monoclinic Ca2Pd2Au (No. 15) was studied in r²SCAN, where its number of electrons in occupied 4d states per Pd atom equals 9.6, its centre of gravity of the occupied Pd 4d states with respect to the Fermi energy equals -2.71 eV, its number of electrons in occupied 5d states per Au atom equals 9.8 and its centre of gravity of the occupied Au 5d states with respect to the Fermi energy equals -4.66 eV.

Within r²SCAN+rVV10, triclinic C18H16N2O6 (No. 2) is found to have a number of electrons in occupied 2p states per N atom of 3.2 and a barycentre of the filled part of the N 2p band referenced to the valence band edge E_v of -4.41 eV.

Within r²SCAN+rVV10, monoclinic Sr3AsP (No. 14) is found to have a number of electrons in occupied 4s states per As atom of 1.8, a barycentre of the filled part of the As 4s band referenced to the valence band edge E_v of -9.48 eV, a number of electrons in occupied 4p states per As atom of 4.9, a barycentre of the filled part of the As 4p band referenced to the valence band edge E_v of -1.42 eV, a number of electrons in occupied 3p states per P atom of 4.9 and a barycentre of the filled part of the P 3p band referenced to the valence band edge E_v of -1.05 eV.

MnAu6Zn2 (C2/m) was studied in r²SCAN, where its number of electrons in occupied 3d states per Mn atom equals 5.5, its centre of gravity of the occupied Mn 3d states with respect to the Fermi energy equals -3.52 eV, its number of electrons in occupied 5d states per Au atom equals 9.8, its centre of gravity of the occupied Au 5d states with respect to the Fermi energy equals -4.74 eV, its number of electrons in occupied 3d states per Zn atom equals 10 and its centre of gravity of the occupied Zn 3d states with respect to the Fermi energy equals -7.73 eV.

orthorhombic Sr4AgAuN2 (No. 38) was studied in r²SCAN, where its number of electrons in occupied 4d states per Ag atom equals 9.9, its centre of gravity of the occupied Ag 4d states with respect to the Fermi energy equals -4.69 eV, its number of electrons in occupied 5d states per Au atom equals 9.9, its centre of gravity of the occupied Au 5d states with respect to the Fermi energy equals -4.15 eV, its number of electrons in occupied 2p states per N atom equals 4.8 and its centre of gravity of the occupied N 2p states with respect to the Fermi energy equals -1.07 eV.

monoclinic Ca3Au2Sn2 (No. 12) was studied in r²SCAN, where its number of electrons in occupied 5d states per Au atom equals 9.8, its centre of gravity of the occupied Au 5d states with respect to the Fermi energy equals -4.54 eV, its number of electrons in occupied 5s states per Sn atom equals 1.7, its centre of gravity of the occupied Sn 5s states with respect to the Fermi energy equals -7.12 eV, its number of electrons in occupied 5p states per Sn atom equals 3.7 and its centre of gravity of the occupied Sn 5p states with respect to the Fermi energy equals -1.84 eV.

UHSeS (R3m) was studied in r²SCAN+rVV10, where its number of electrons in occupied 6d states per U atom equals 2.8, its number of electrons in occupied 5f states per U atom equals 2.7, its barycentre of the filled part of the U 5f band referenced to the valence band edge E_v equals -1.31 eV, its number of electrons in occupied 1s states per H atom equals 0.9, its barycentre of the filled part of the H 1s band referenced to the valence band edge E_v equals -4.04 eV and its number of electrons in occupied 4p states per Se atom equals 4.1.

Within r²SCAN, tetragonal LaPdGaN (No. 129) is found to have a number of electrons in occupied 4s states per Ga atom of 1.1, a centre of gravity of the occupied Ga 4s states with respect to the Fermi energy of -6.53 eV, a number of electrons in occupied 4p states per Ga atom of 1.8, a centre of gravity of the occupied Ga 4p states with respect to the Fermi energy of -3.19 eV, a number of electrons in occupied 2p states per N atom of 4.0 and a centre of gravity of the occupied N 2p states with respect to the Fermi energy of -3.24 eV.

tetragonal ZrTiCu (No. 123) was studied in r²SCAN, where its number of electrons in occupied 4d states per Zr atom equals 3.3, its centre of gravity of the occupied Zr 4d states with respect to the Fermi energy equals -1.72 eV, its number of electrons in occupied 3d states per Ti atom equals 2.9, its centre of gravity of the occupied Ti 3d states with respect to the Fermi energy equals -1.41 eV, its number of electrons in occupied 3d states per Cu atom equals 9.7 and its centre of gravity of the occupied Cu 3d states with respect to the Fermi energy equals -3.50 eV.

Within r²SCAN, Nb6PtGe (Pm-3) is found to have a number of electrons in occupied 4d states per Nb atom of 4.3, a centre of gravity of the occupied Nb 4d states with respect to the Fermi energy of -2.22 eV, a number of electrons in occupied 5d states per Pt atom of 8.7, a centre of gravity of the occupied Pt 5d states with respect to the Fermi energy of -4.42 eV, a number of electrons in occupied 4s states per Ge atom of 1.3 and a centre of gravity of the occupied Ge 4s states with respect to the Fermi energy of -9.58 eV.

monoclinic Ba6AsTe2Br3 (No. 12) was studied in r²SCAN+rVV10, where its number of electrons in occupied 5p states per Ba atom equals 5.9, its centre of gravity of the occupied Ba 5p states with respect to the Fermi energy equals -14.93 eV, its number of electrons in occupied 4s states per As atom equals 1.8, its centre of gravity of the occupied As 4s states with respect to the Fermi energy equals -10.17 eV, its number of electrons in occupied 4p states per As atom equals 5.0 and its centre of gravity of the occupied As 4p states with respect to the Fermi energy equals -2.26 eV.

orthorhombic ScAlGe (No. 63) was studied in r²SCAN, where its number of electrons in occupied 4p states per Ge atom equals 3.2 and its centre of gravity of the occupied Ge 4p states with respect to the Fermi energy equals -3.24 eV.

Within r²SCAN, ScAg2Ga2 (R-3m) is found to have a number of electrons in occupied 3d states per Sc atom of 2.0, a centre of gravity of the occupied Sc 3d states with respect to the Fermi energy of -1.90 eV, a number of electrons in occupied 4d states per Ag atom of 9.7, a centre of gravity of the occupied Ag 4d states with respect to the Fermi energy of -5.27 eV, a number of electrons in occupied 4s states per Ga atom of 1.3 and a centre of gravity of the occupied Ga 4s states with respect to the Fermi energy of -6.38 eV.

monoclinic K2ZrBr2Cl4 (No. 12) was studied in r²SCAN+rVV10, where its number of electrons in occupied 3p states per K atom equals 6.0, its barycentre of the filled part of the K 3p band referenced to the valence band edge E_v equals -11.62 eV, its number of electrons in occupied 4d states per Zr atom equals 2.4, its number of electrons in occupied 4p states per Br atom equals 5.5, its barycentre of the filled part of the Br 4p band referenced to the valence band edge E_v equals -0.88 eV and its number of electrons in occupied 3p states per Cl atom equals 5.5.

Within r²SCAN+rVV10, rhombohedral K3Na3PbCl8 (No. 166) is found to have a number of electrons in occupied 3p states per K atom of 6.0, a barycentre of the filled part of the K 3p band referenced to the valence band edge E_v of -12.01 eV, a number of electrons in occupied 6s states per Pb atom of 1.9, a barycentre of the filled part of the Pb 6s band referenced to the valence band edge E_v of -5.79 eV, a number of electrons in occupied 6p states per Pb atom of 1.3 and a number of electrons in occupied 3p states per Cl atom of 5.7.

triclinic C7H8N2O3S (No. 2) was studied in r²SCAN+rVV10, where its number of electrons in occupied 2p states per C atom equals 2.5, its barycentre of the filled part of the C 2p band referenced to the valence band edge E_v equals -5.23 eV, its number of electrons in occupied 1s states per H atom equals 0.7, its barycentre of the filled part of the H 1s band referenced to the valence band edge E_v equals -5.61 eV, its number of electrons in occupied 2p states per O atom equals 4.5 and its barycentre of the filled part of the O 2p band referenced to the valence band edge E_v equals -3.67 eV.